Relaxed structures from a DFT study of the reaction O-H* + Ta(NMe2)5 → O-Ta(NMe2)4* + HNMe2 (first ligand exchange) on hydroxylated anatase TiO2(001), with 4.7 terminal OH per nm²

They can include metastable forms and reference structures, such as a clean host or a free molecule. Learned potentials proposed many of the starting structures, and made any amorphous part.

A slab (C10H42N5O78TaTi36), relaxed in r2SCAN+rVV10 with the first 63 atoms held:
172
Lattice="11.3252 0 0 0 11.3252 0 0 0 32.5" pbc="T T F"
H 8.209 0.358 6
H 1.219 0.565 6.51
H 5.074 3.08 6.616
O 7.602 0.597 6.709
H 11.316 2.146 6.725
O 0.296 0.587 6.818
O 3.492 0.589 6.821
H 3.692 1.567 6.768
H 7.426 2.144 6.76
O 11.254 3.138 6.787
O 4.137 3.077 6.883
O 7.269 3.125 6.881
O 0.017 5.879 7.621
O 3.733 5.895 7.627
O 7.56 5.909 7.598
O 11.28 9.149 7.622
O 3.805 9.166 7.598
O 7.571 9.197 7.658
Ti 11.31 4.165 8.206
Ti 3.755 10.856 8.22
Ti 7.536 10.867 8.233
Ti 3.772 4.221 8.28
Ti 7.527 4.213 8.252
Ti 11.322 10.812 8.269
Ti -0.001 7.499 8.414
Ti 3.772 7.538 8.405
Ti 7.549 7.511 8.417
O 5.666 11.151 8.643
O 1.909 3.917 8.657
O 9.411 4.004 8.693
O 9.453 11.131 8.65
O 5.644 4.198 8.778
O 5.663 7.532 8.775
O 9.434 7.519 8.785
O 1.884 7.566 8.78
O 1.871 10.9 8.752
O 3.765 3.738 10.233
O 7.541 3.722 10.218
O 11.323 3.737 10.187
O 7.551 11.246 10.197
O 11.315 11.25 10.237
O 3.781 11.277 10.204
O 3.774 7.502 10.328
O 7.546 7.479 10.333
O 11.324 7.494 10.337
Ti 1.874 3.714 10.639
Ti 9.431 3.734 10.633
Ti 5.655 11.305 10.639
Ti 9.438 11.298 10.65
Ti 5.659 3.75 10.664
Ti 1.887 7.501 10.727
Ti 5.658 7.518 10.728
Ti 9.437 7.509 10.728
Ti 1.89 11.271 10.658
O 1.876 1.839 11.058
O 5.665 1.846 11.06
O 9.434 1.844 11.06
O 1.883 5.615 11.093
O 5.657 5.631 11.125
O 9.435 5.617 11.103
O 1.894 9.389 11.119
O 5.66 9.404 11.093
O 9.427 9.398 11.096
O 5.644 11.301 12.632
O 9.435 11.282 12.61
O 1.885 3.728 12.674
O 5.659 3.732 12.691
O 9.424 3.724 12.683
O 1.869 7.51 12.671
O 5.664 7.519 12.695
O 9.432 7.504 12.695
O 1.896 11.294 12.66
Ti 1.88 9.416 13.037
Ti 5.656 9.421 13.026
Ti 9.434 9.404 13.026
Ti 9.432 1.832 13.075
Ti 1.895 1.862 13.105
Ti 5.657 1.85 13.113
Ti 1.873 5.614 13.094
Ti 5.654 5.6 13.113
Ti 9.434 5.579 13.114
O 3.768 9.403 13.424
O 7.546 9.441 13.419
O 11.319 9.413 13.431
O 0.006 1.828 13.51
O 7.547 1.841 13.521
O 3.775 5.635 13.528
O 3.768 1.842 13.565
O 7.539 5.647 13.565
O 11.308 5.606 13.552
O 9.446 1.422 14.965
O 1.889 6.021 14.995
O 1.883 9.367 14.993
O 5.66 9.413 14.973
O 9.428 9.399 14.98
O 5.68 1.631 15.064
O 1.859 1.698 15.099
O 5.637 5.773 15.125
O 9.426 5.756 15.117
Ti 3.771 9.404 15.338
Ti 7.544 9.407 15.333
Ti 11.318 9.383 15.35
Ti 7.568 1.388 15.492
Ti 11.32 1.381 15.465
Ti 7.557 6.048 15.521
Ti 0.008 6.062 15.524
Ti 3.763 6.09 15.484
Ti 3.783 1.434 15.553
O 7.523 7.726 16.091
O 3.815 7.759 16.134
O 0.019 11.037 16.118
O 3.768 11.046 16.109
O 7.537 11.022 16.142
O 11.28 7.753 16.152
O 7.843 2.459 16.883
O 10.938 2.52 16.872
O 0.286 4.997 16.92
O 3.413 4.97 16.909
O 3.823 2.408 17.026
H 7.706 3.448 16.981
H 0.057 4.023 16.964
O 7.511 4.987 17.039
H 9.993 2.517 17.114
H 3.753 3.399 17.073
H 2.469 4.968 17.158
H 6.818 5.139 17.695
H 2.055 11.136 17.859
H 6.474 0.593 18.302
H 4.876 11.162 18.383
H 1.537 1.345 18.569
H 5.261 4.57 18.705
C 1.754 0.301 18.794
H 5.877 2.909 18.754
C 5.785 0.033 18.948
H 0.983 3.667 19.074
H 3.358 9.582 19.114
H 0.822 11.139 19.122
H 6.28 10.401 19.178
C 5.664 3.782 19.369
H 2.586 4.351 19.415
N 2.791 0.184 19.795
H 6.611 4.157 19.792
C 1.695 3.923 19.872
C 3.084 10.112 20.041
N 5.489 0.778 20.152
H 7.413 1.672 20.174
H 0.094 1.937 20.431
N 4.711 3.476 20.406
H 1.21 4.697 20.487
H 2.204 9.597 20.453
H 4.136 5.51 20.614
Ta 3.773 1.69 20.744
N 2.038 2.758 20.655
H 3.909 9.999 20.745
C 6.727 1.121 20.833
H 7.253 0.211 21.155
C 0.831 2.17 21.212
C 4.462 4.65 21.219
H 6.535 1.734 21.715
H 5.377 4.957 21.746
H 1.056 1.248 21.75
H 0.35 2.869 21.913
H 3.689 4.455 21.962
H 5.079 10.929 22.515
N 3.832 1.288 22.687
C 4.537 0.162 23.276
H 2.599 2.888 23.268
C 3.162 2.069 23.712
H 3.837 10.805 23.777
H 5.259 0.506 24.031
H 2.463 1.444 24.285
H 3.887 2.488 24.423

A slab (C10H42N5O78TaTi36), relaxed in r2SCAN+rVV10 with the first 63 atoms held:
172
Lattice="11.3252 0 0 0 11.3252 0 0 0 32.5" pbc="T T F"
H 8.209 0.358 6
H 1.219 0.565 6.51
H 5.074 3.08 6.616
O 7.602 0.597 6.709
H 11.316 2.146 6.725
O 0.296 0.587 6.818
O 3.492 0.589 6.821
H 3.692 1.567 6.768
H 7.426 2.144 6.76
O 11.254 3.138 6.787
O 4.137 3.077 6.883
O 7.269 3.125 6.881
O 0.017 5.879 7.621
O 3.733 5.895 7.627
O 7.56 5.909 7.598
O 11.28 9.149 7.622
O 3.805 9.166 7.598
O 7.571 9.197 7.658
Ti 11.31 4.165 8.206
Ti 3.755 10.856 8.22
Ti 7.536 10.867 8.233
Ti 3.772 4.221 8.28
Ti 7.527 4.213 8.252
Ti 11.322 10.812 8.269
Ti -0.001 7.499 8.414
Ti 3.772 7.538 8.405
Ti 7.549 7.511 8.417
O 5.666 11.151 8.643
O 1.909 3.917 8.657
O 9.411 4.004 8.693
O 9.453 11.131 8.65
O 5.644 4.198 8.778
O 5.663 7.532 8.775
O 9.434 7.519 8.785
O 1.884 7.566 8.78
O 1.871 10.9 8.752
O 3.765 3.738 10.233
O 7.541 3.722 10.218
O 11.323 3.737 10.187
O 7.551 11.246 10.197
O 11.315 11.25 10.237
O 3.781 11.277 10.204
O 3.774 7.502 10.328
O 7.546 7.479 10.333
O 11.324 7.494 10.337
Ti 1.874 3.714 10.639
Ti 9.431 3.734 10.633
Ti 5.655 11.305 10.639
Ti 9.438 11.298 10.65
Ti 5.659 3.75 10.664
Ti 1.887 7.501 10.727
Ti 5.658 7.518 10.728
Ti 9.437 7.509 10.728
Ti 1.89 11.271 10.658
O 1.876 1.839 11.058
O 5.665 1.846 11.06
O 9.434 1.844 11.06
O 1.883 5.615 11.093
O 5.657 5.631 11.125
O 9.435 5.617 11.103
O 1.894 9.389 11.119
O 5.66 9.404 11.093
O 9.427 9.398 11.096
O 5.638 11.288 12.603
O 9.446 11.296 12.636
O 1.868 3.722 12.673
O 5.668 3.722 12.694
O 9.434 3.724 12.68
O 1.886 7.511 12.675
O 5.665 7.518 12.703
O 9.418 7.508 12.691
O 1.886 11.294 12.655
Ti 1.884 9.412 13.036
Ti 5.652 9.41 13.027
Ti 9.429 9.413 13.025
Ti 5.652 1.828 13.078
Ti 1.887 1.858 13.1
Ti 9.437 1.864 13.091
Ti 1.878 5.609 13.096
Ti 5.668 5.587 13.124
Ti 9.426 5.599 13.128
O 3.768 9.416 13.434
O 7.542 9.438 13.416
O 11.32 9.384 13.423
O 3.764 1.848 13.532
O 7.556 1.81 13.504
O 11.319 1.806 13.545
O 3.777 5.622 13.528
O 11.316 5.609 13.543
O 7.539 5.615 13.582
O 5.67 1.423 14.972
O 1.893 5.997 14.998
O 1.876 9.428 14.992
O 9.432 9.42 14.973
O 5.657 9.482 14.98
O 1.883 1.699 15.087
O 9.422 1.704 15.094
O 5.63 5.762 15.126
O 9.445 5.831 15.087
Ti 7.541 9.424 15.331
Ti 11.316 9.398 15.335
Ti 3.769 9.439 15.351
Ti 0.009 1.422 15.509
Ti 3.791 1.42 15.51
Ti 7.547 1.393 15.462
Ti 0.007 6.077 15.512
Ti 3.769 6.094 15.48
Ti 7.55 6.052 15.569
O 3.798 7.777 16.098
O 7.519 7.773 16.079
O 11.309 7.78 16.132
O 7.598 11.06 16.146
O 11.293 11.083 16.1
O 3.73 11.064 16.165
O 7.194 2.561 16.837
O 4.078 2.517 16.877
O 0.245 5.029 16.926
O 3.429 4.997 16.934
O 0.011 2.478 17.029
H 3.852 3.489 16.964
H 0.148 4.036 17.007
H 6.248 2.576 17.078
H 7.544 4.137 17.106
O 7.592 5.127 17.08
H 2.493 5.003 17.201
H 10.78 2.246 17.783
H 9.188 8.136 18.025
H 5.28 7.351 18.15
H 9.634 6.457 18.348
H 9.59 3.749 18.506
H 6.854 8.052 18.539
H 5.439 4.631 18.815
C 9.573 7.449 18.794
C 5.872 7.826 18.945
H 10.594 7.786 19.033
H 5.827 2.92 19.112
H 5.361 8.768 19.199
H 8.17 3.143 19.36
C 9.179 3.521 19.503
C 5.516 3.865 19.587
H 11.132 5.233 19.658
H 8.179 9.481 19.745
H 3.988 6.27 19.837
H 9.794 2.723 19.95
H 4.509 3.678 19.992
N 8.727 7.443 19.962
N 5.98 6.961 20.101
N 9.183 4.706 20.331
C 8.588 8.783 20.493
N 6.444 4.257 20.618
C 10.558 5.108 20.588
C 4.648 6.683 20.614
Ta 7.606 5.932 20.751
H 9.565 9.181 20.804
H 4.181 7.612 20.972
H 7.005 2.265 21.094
H 10.593 6.05 21.136
H 11.071 4.341 21.187
H 4.685 5.974 21.442
H 7.924 8.799 21.359
C 6.63 3.184 21.572
H 5.678 2.926 22.059
H 7.341 3.467 22.35
N 7.696 6.272 22.699
H 6.101 7.64 22.741
H 9.31 4.971 23.04
C 6.816 7.174 23.418
C 8.667 5.659 23.586
H 7.392 7.97 23.911
H 9.299 6.419 24.064
H 6.257 6.64 24.199
H 8.165 5.097 24.386

A slab (C10H42N5O78TaTi36), relaxed in r2SCAN+rVV10 with the first 63 atoms held:
172
Lattice="11.3252 0 0 0 11.3252 0 0 0 32.5" pbc="T T F"
H 8.209 0.358 6
H 1.219 0.565 6.51
H 5.074 3.08 6.616
O 7.602 0.597 6.709
H 11.316 2.146 6.725
O 0.296 0.587 6.818
O 3.492 0.589 6.821
H 3.692 1.567 6.768
H 7.426 2.144 6.76
O 11.254 3.138 6.787
O 4.137 3.077 6.883
O 7.269 3.125 6.881
O 0.017 5.879 7.621
O 3.733 5.895 7.627
O 7.56 5.909 7.598
O 11.28 9.149 7.622
O 3.805 9.166 7.598
O 7.571 9.197 7.658
Ti 11.31 4.165 8.206
Ti 3.755 10.856 8.22
Ti 7.536 10.867 8.233
Ti 3.772 4.221 8.28
Ti 7.527 4.213 8.252
Ti 11.322 10.812 8.269
Ti -0.001 7.499 8.414
Ti 3.772 7.538 8.405
Ti 7.549 7.511 8.417
O 5.666 11.151 8.643
O 1.909 3.917 8.657
O 9.411 4.004 8.693
O 9.453 11.131 8.65
O 5.644 4.198 8.778
O 5.663 7.532 8.775
O 9.434 7.519 8.785
O 1.884 7.566 8.78
O 1.871 10.9 8.752
O 3.765 3.738 10.233
O 7.541 3.722 10.218
O 11.323 3.737 10.187
O 7.551 11.246 10.197
O 11.315 11.25 10.237
O 3.781 11.277 10.204
O 3.774 7.502 10.328
O 7.546 7.479 10.333
O 11.324 7.494 10.337
Ti 1.874 3.714 10.639
Ti 9.431 3.734 10.633
Ti 5.655 11.305 10.639
Ti 9.438 11.298 10.65
Ti 5.659 3.75 10.664
Ti 1.887 7.501 10.727
Ti 5.658 7.518 10.728
Ti 9.437 7.509 10.728
Ti 1.89 11.271 10.658
O 1.876 1.839 11.058
O 5.665 1.846 11.06
O 9.434 1.844 11.06
O 1.883 5.615 11.093
O 5.657 5.631 11.125
O 9.435 5.617 11.103
O 1.894 9.389 11.119
O 5.66 9.404 11.093
O 9.427 9.398 11.096
O 5.652 11.289 12.61
O 9.462 11.297 12.647
O 1.865 3.719 12.673
O 5.657 3.722 12.695
O 9.447 3.725 12.68
O 1.897 7.504 12.682
O 5.657 7.521 12.687
O 9.424 7.509 12.676
O 1.845 11.296 12.664
Ti 1.873 9.412 13.035
Ti 5.653 9.411 13.022
Ti 9.438 9.418 13.026
Ti 5.637 1.833 13.083
Ti 1.829 1.855 13.14
Ti 9.475 1.868 13.121
Ti 1.892 5.595 13.101
Ti 5.675 5.593 13.104
Ti 9.429 5.604 13.109
O 11.318 9.348 13.428
O 3.764 9.437 13.418
O 7.546 9.403 13.407
O 3.736 1.831 13.539
O 7.566 1.814 13.506
O 0.005 5.616 13.539
O 3.784 5.631 13.509
O 7.547 5.608 13.547
O 11.309 1.838 13.597
O 5.656 1.486 14.96
O 1.914 5.884 15.045
O 9.439 5.906 15.036
O 1.881 9.401 14.987
O 5.65 9.401 14.966
O 9.432 9.39 14.98
O 5.654 5.855 15.067
O 1.867 1.735 15.152
O 9.418 1.731 15.154
Ti 11.32 9.343 15.346
Ti 3.767 9.439 15.33
Ti 7.541 9.377 15.318
Ti 7.539 1.396 15.432
Ti 3.77 1.439 15.501
Ti 0 6.002 15.49
Ti 3.797 6.126 15.451
Ti 7.56 6.067 15.532
Ti 11.317 1.433 15.731
O 7.509 11.046 16.043
O 0.01 7.711 16.147
O 3.763 7.787 16.111
O 0 11.014 16.099
O 3.759 11.072 16.13
O 7.535 7.766 16.15
O 0.014 4.788 16.776
O 4.136 2.494 16.901
O 7.153 2.495 16.885
H 4.043 3.491 16.933
H 7.447 4.024 16.945
O 3.797 5.029 16.931
O 7.592 5.014 16.945
H 11.317 3.829 17.023
H 6.198 2.474 17.093
O 11.262 2.16 17.355
H 3.022 5.153 17.497
H 9.061 0.766 17.657
H 9.349 10.354 17.672
H 2.137 3.295 18.123
H 2.563 10.504 18.061
H 9.224 3.013 18.234
C 9.133 11.224 18.307
H 0.842 10.294 18.413
H 1.706 4.947 18.642
C 1.796 10.589 18.837
H 8.143 11.049 18.756
H 3.784 1 18.931
C 2.035 3.95 18.988
H 10.437 4.907 18.968
N 9.356 3.111 19.24
H 8.69 5.127 19.169
N 10.159 0.087 19.295
N 1.744 0.634 19.339
H 3.029 4.067 19.447
Ta 0.063 1.701 19.5
H 7.256 3.321 19.469
C 9.559 4.553 19.499
H 10.428 9.341 19.557
H 2.063 9.893 19.645
H 7.87 1.668 19.679
C 3.082 1.007 19.773
C 8.079 2.718 19.865
N 1.072 3.426 19.926
H 3.091 1.998 20.219
C 10.214 10.241 20.151
H 3.448 0.289 20.52
H 9.702 4.693 20.57
H 9.252 10.065 20.654
H 0.745 5.335 20.763
H 8.147 2.889 20.938
H 10.992 10.343 20.906
C 1 4.31 21.069
H 9.078 0.979 21.513
N 11.105 1.521 21.492
H 1.973 4.367 21.58
H 0.252 3.965 21.778
H 1.811 1.849 21.954
C 9.884 1.21 22.203
C 0.89 1.516 22.427
H 1.057 0.502 22.821
H 9.566 2.045 22.846
H 10.026 0.341 22.862
H 0.695 2.169 23.29

A slab (C10H42N5O78TaTi36), relaxed in r2SCAN+rVV10 with the first 63 atoms held:
172
Lattice="11.3252 0 0 0 11.3252 0 0 0 32.5" pbc="T T F"
H 8.209 0.358 6
H 1.219 0.565 6.51
H 5.074 3.08 6.616
O 7.602 0.597 6.709
H 11.316 2.146 6.725
O 0.296 0.587 6.818
O 3.492 0.589 6.821
H 3.692 1.567 6.768
H 7.426 2.144 6.76
O 11.254 3.138 6.788
O 4.137 3.077 6.883
O 7.269 3.125 6.881
O 0.017 5.879 7.621
O 3.733 5.895 7.627
O 7.56 5.909 7.598
O 11.28 9.149 7.622
O 3.805 9.166 7.598
O 7.571 9.197 7.658
Ti 11.31 4.165 8.206
Ti 3.755 10.856 8.22
Ti 7.536 10.867 8.233
Ti 3.772 4.221 8.28
Ti 7.527 4.213 8.252
Ti 11.322 10.812 8.269
Ti -0.001 7.499 8.414
Ti 3.772 7.538 8.405
Ti 7.549 7.511 8.417
O 9.453 11.131 8.65
O 5.666 11.151 8.643
O 1.91 3.917 8.657
O 9.411 4.004 8.693
O 5.644 4.198 8.778
O 5.663 7.532 8.775
O 9.434 7.519 8.785
O 1.884 7.566 8.78
O 1.871 10.9 8.752
O 3.765 3.738 10.233
O 7.541 3.722 10.218
O 11.323 3.737 10.187
O 7.551 11.246 10.197
O 11.315 11.25 10.237
O 3.781 11.277 10.204
O 3.774 7.502 10.328
O 7.546 7.479 10.333
O 11.324 7.494 10.337
Ti 1.874 3.714 10.639
Ti 9.431 3.734 10.633
Ti 5.655 11.305 10.639
Ti 9.438 11.298 10.65
Ti 5.659 3.75 10.664
Ti 1.887 7.501 10.727
Ti 5.658 7.518 10.728
Ti 9.437 7.51 10.728
Ti 1.89 11.271 10.658
O 1.876 1.839 11.058
O 5.665 1.846 11.06
O 9.434 1.844 11.06
O 1.883 5.615 11.093
O 5.657 5.632 11.125
O 9.435 5.617 11.103
O 1.894 9.389 11.119
O 5.66 9.404 11.093
O 9.427 9.398 11.096
O 5.646 11.283 12.596
O 9.447 11.297 12.638
O 1.885 3.727 12.676
O 5.668 3.727 12.692
O 9.413 3.729 12.681
O 1.877 7.513 12.67
O 5.659 7.517 12.7
O 9.431 7.509 12.687
O 1.88 11.293 12.653
Ti 1.875 9.412 13.043
Ti 5.655 9.409 13.03
Ti 9.442 9.415 13.033
Ti 5.655 1.825 13.069
Ti 1.872 1.853 13.115
Ti 9.452 1.861 13.107
Ti 1.873 5.608 13.089
Ti 5.664 5.587 13.119
Ti 9.426 5.597 13.122
O 3.768 9.427 13.439
O 7.546 9.431 13.424
O 11.322 9.418 13.442
O 7.545 1.83 13.51
O 3.778 1.862 13.528
O 11.318 1.873 13.549
O 3.776 5.633 13.531
O 11.315 5.604 13.535
O 7.533 5.635 13.58
O 5.668 1.322 14.949
O 1.889 6.031 14.988
O 1.883 9.362 14.999
O 5.66 9.424 14.982
O 9.432 9.367 14.981
O 1.915 1.575 15.06
O 9.394 1.603 15.079
O 5.626 5.747 15.131
O 9.442 5.852 15.076
Ti 7.546 9.374 15.342
Ti 7.533 1.335 15.446
Ti 3.769 9.395 15.358
Ti 11.319 9.382 15.38
Ti 3.793 1.356 15.48
Ti 0.003 6.07 15.502
Ti 3.764 6.074 15.477
Ti 0.004 1.401 15.565
Ti 7.548 6.037 15.561
O 3.818 7.743 16.141
O 7.521 7.741 16.147
O 11.3 7.75 16.202
O 3.74 11.009 16.19
O 7.593 11.003 16.163
O 11.307 10.987 16.215
O 4.125 2.477 16.842
O 7.126 2.488 16.839
O 0.241 4.92 16.837
O 0.014 2.44 16.91
H 3.849 3.442 16.891
H 0.111 3.894 16.873
O 3.354 4.918 16.882
H 6.158 2.522 16.986
H 7.5 4.035 17
H 2.388 4.864 17.006
O 7.606 5.025 17.016
H 9.426 0.369 17.87
H 11.261 1.596 18.525
H 8.981 1.946 18.532
H 9.664 5.024 18.466
H 0.042 10.575 18.561
H 1.629 2.975 18.688
C 9.398 0.973 18.78
H 2.476 1.437 18.883
H 0.542 5.779 18.913
N 10.77 1.134 19.315
C 2.271 2.405 19.36
H 3.231 2.927 19.441
H 8.762 0.481 19.511
C 9.568 4.764 19.522
C 0.075 11.133 19.498
H 8.823 3.97 19.598
H 1.111 11.253 19.805
C 0.542 5.387 19.932
N 10.865 4.333 20.042
H 9.196 5.641 20.067
H 1.537 5 20.152
H 10.866 10.571 20.263
H 0.317 6.204 20.63
N 1.67 2.258 20.685
Ta 11.069 2.663 21.006
H 2.821 0.544 21.158
H 7.871 0.403 21.578
C 2.562 1.531 21.566
N 9.339 1.913 21.69
H 3.505 2.08 21.69
H 7.475 2.904 21.658
H 9.54 11.15 21.685
C 8.854 0.598 22.028
H 8.856 3.944 22.032
C 8.438 2.945 22.183
H 1.758 4.443 22.276
H 2.108 1.391 22.548
N 0.23 3.131 22.903
H 8.734 0.482 23.116
C 1.321 4.048 23.19
H 8.246 2.831 23.26
H 2.119 3.553 23.761
H 0.963 4.893 23.795
H 10.237 1.886 23.966
C 11.043 2.592 24.146
H 0.51 2.069 24.702
H 10.671 3.391 24.803

A slab (C8H35N4O78TaTi36), relaxed in r2SCAN+rVV10 with the first 63 atoms held:
162
Lattice="11.3252 0 0 0 11.3252 0 0 0 32.5" pbc="T T F"
H 8.209 0.358 6
H 1.219 0.565 6.51
H 5.074 3.08 6.616
O 7.602 0.597 6.709
H 11.316 2.146 6.725
O 0.296 0.587 6.818
O 3.492 0.589 6.821
H 3.692 1.567 6.768
H 7.426 2.144 6.76
O 11.254 3.138 6.787
O 4.137 3.077 6.883
O 7.269 3.125 6.881
O 0.017 5.879 7.621
O 3.733 5.895 7.627
O 7.56 5.909 7.598
O 11.28 9.149 7.622
O 3.805 9.166 7.598
O 7.571 9.197 7.658
Ti 11.31 4.165 8.206
Ti 3.755 10.856 8.22
Ti 7.536 10.867 8.233
Ti 3.772 4.221 8.28
Ti 7.527 4.213 8.252
Ti 11.322 10.812 8.269
Ti -0.001 7.499 8.414
Ti 3.772 7.538 8.405
Ti 7.549 7.511 8.417
O 5.666 11.151 8.643
O 1.909 3.917 8.657
O 9.411 4.004 8.693
O 9.453 11.131 8.65
O 5.644 4.198 8.778
O 5.663 7.532 8.775
O 9.434 7.519 8.785
O 1.884 7.566 8.78
O 1.871 10.9 8.752
O 3.765 3.738 10.233
O 7.541 3.722 10.218
O 11.323 3.737 10.187
O 7.551 11.246 10.197
O 11.315 11.25 10.237
O 3.781 11.277 10.204
O 3.774 7.502 10.328
O 7.546 7.479 10.333
O 11.324 7.494 10.337
Ti 1.874 3.714 10.639
Ti 9.431 3.734 10.633
Ti 5.655 11.305 10.639
Ti 9.438 11.298 10.65
Ti 5.659 3.75 10.664
Ti 1.887 7.501 10.727
Ti 5.658 7.518 10.728
Ti 9.437 7.509 10.728
Ti 1.89 11.271 10.658
O 1.876 1.839 11.058
O 5.665 1.846 11.06
O 9.434 1.844 11.06
O 1.883 5.615 11.093
O 5.657 5.631 11.125
O 9.435 5.617 11.103
O 1.894 9.389 11.119
O 5.66 9.404 11.093
O 9.427 9.398 11.096
O 5.649 11.302 12.625
O 9.433 11.283 12.604
O 1.889 3.729 12.672
O 5.658 3.731 12.689
O 9.421 3.725 12.684
O 1.876 7.51 12.675
O 5.678 7.519 12.702
O 9.42 7.506 12.698
O 1.889 11.293 12.651
Ti 1.882 9.414 13.037
Ti 5.658 9.42 13.028
Ti 9.431 9.404 13.028
Ti 5.652 1.849 13.106
Ti 9.43 1.836 13.07
Ti 1.89 1.86 13.095
Ti 1.88 5.611 13.102
Ti 5.675 5.595 13.128
Ti 9.423 5.583 13.136
O 3.771 9.424 13.418
O 11.317 9.419 13.427
O 7.547 9.462 13.423
O 3.765 1.835 13.546
O 7.543 1.844 13.518
O 11.322 1.83 13.493
O 3.788 5.64 13.537
O 7.54 5.626 13.593
O 11.31 5.609 13.551
O 9.441 1.403 14.957
O 1.896 5.976 15.001
O 1.885 9.393 14.983
O 9.43 9.422 14.985
O 5.658 9.45 14.973
O 5.673 1.618 15.053
O 1.85 1.668 15.067
O 9.435 5.776 15.127
O 5.644 5.727 15.155
Ti 3.77 9.431 15.336
Ti 7.545 9.443 15.338
Ti 11.32 9.4 15.347
Ti 11.315 1.376 15.446
Ti 3.77 1.431 15.531
Ti 7.559 1.416 15.479
Ti 0.015 6.065 15.525
Ti 3.777 6.08 15.495
Ti 7.549 6.045 15.602
O 3.808 7.765 16.087
O 7.51 7.758 16.066
O 11.314 7.762 16.128
O 0.027 11.041 16.138
O 3.752 11.054 16.141
O 7.53 11.059 16.163
O 7.835 2.576 16.805
O 10.96 2.565 16.805
O 3.766 2.478 16.933
H 10.014 2.6 17.039
H 3.674 3.47 17.009
H 7.658 3.53 16.987
H 0.095 4.069 16.983
O 0.286 5.05 16.97
O 3.402 5.023 16.968
H 2.458 5.051 17.214
O 7.569 5.189 17.207
H 9.743 7.002 18.003
H 9.231 8.696 18.009
H 5.808 7.763 18.137
H 5.468 3.81 18.299
H 4.183 7.212 18.573
C 9.403 7.815 18.644
H 5.916 2.205 18.88
C 5.175 7.456 18.971
H 9.222 3.098 19.059
Ta 7.534 5.556 19.143
C 5.713 3.236 19.193
H 10.858 3.777 19.236
H 10.228 8.062 19.328
N 8.189 7.457 19.352
H 5.056 8.318 19.644
C 9.872 3.688 19.707
N 5.725 6.295 19.652
H 7.552 9.435 19.706
H 4.819 3.226 19.832
N 6.869 3.8 19.869
N 9.312 5.008 19.944
C 7.801 8.515 20.255
H 3.844 5.68 20.375
H 11.169 5.846 20.49
H 10.011 3.124 20.641
C 4.853 5.917 20.742
H 7.45 2.024 20.84
H 6.939 8.219 20.85
C 10.152 5.718 20.887
H 8.622 8.771 20.943
C 7.172 3.062 21.071
H 9.741 6.697 21.119
H 5.244 5.051 21.273
H 4.743 6.74 21.464
H 7.989 3.531 21.616
H 6.297 3.014 21.738
H 10.246 5.156 21.829
